DFT results

SrAl2TiO6 in R32, on the lattice of SrAl2ZrO6; optB88-vdW; computed band gap 1.91 eV
monoclinic Zn4SrBaO6 in #12; evGW0@PBEsol; computed band gap 2.92 eV